First-principles data

r²SCAN+rVV10 run on a-SiO2 with 4.1 surface OH sites per nm², band of the Si-O stretch of OH bonded to Si (mixed with the bend of OH bonded to Si; motion of the slab's own bonds; one mode per cell) at the reacting site before the step O-H* + O-Hf(NEtMe)3* → (O)2Hf(NEtMe)2* + HNEtMe (earlier: Hf(NEtMe)4 binds at O-H and loses NEtMe as HNEtMe), cell area 1.5 nm² (remark: one small patch, and a learned potential made the glass) finished: ⟨d⟩ of the stretching bonds = 1.599 Å, axial component of the bond's Cartesian interatomic force constant = 30.2 eV/Å², portion of the band attributable to the stated motion = 39 %
r²SCAN+rVV10 run on otherwise H-covered Si(001)-2×1, band of the Ge-H stretch of GeH bonded to Cl and two Si (one mode per cell) at the reacting site before the step Cl* + H* → HCl(g) (with one atom from each of two neighbouring top atoms that aren't dimerised (GeH-Cl and GeH-H); each site atom also has an outer H), 2.4 nm² cell finished: ⟨d⟩ of the stretching bonds = 1.543 Å, axial component of the bond's Cartesian interatomic force constant = 14.6 eV/Å²